{"compound": "Zr6P2O", "space_group": "C2/m", "method": "r2SCAN", "Re(ε) at 633 nm": 1.5, "ε2 at 633 nm": 21}